{"compound": "HfPd9Zn2", "space_group": "P4/mmm, no. 123", "system": "In at the Pd position (site 2 of 4), 1 in 36", "method": "r2SCAN", "lattice constant a [Å]": 3.932, "lattice constant c [Å]": 11.72, "mean distance from the doped site to its 12 nearest neighbours [Å]": 2.786, "change in volume per atom [%]": 0.699}
{"compound": "SrAu4CuGa2", "space_group": "R-3m, no. 166", "system": "Cd at the Cu position, 1 in 4", "method": "r2SCAN", "lattice constant a [Å]": 4.440, "lattice constant c [Å]": 28.02, "mean distance from the doped site to its 8 nearest neighbours [Å]": 2.792, "change in volume per atom [%]": 1.898}
{"compound": "Ag5InF8", "space_group": "I-4, no. 82", "method": "r2SCAN", "lattice constant a [Å]": 7.119, "lattice constant c [Å]": 7.281}
{"compound": "Sn2Ge2STe3", "space_group": "Pm", "method": "r2SCAN+rVV10", "lattice constant a [Å]": 4.686, "lattice constant b [Å]": 4.148, "lattice constant c [Å]": 11.68, "density [g/cm³]": 5.835, "mean distance to the nearest neighbour [Å]": 2.672, "mean distance from S to its nearest neighbour [Å]": 2.367}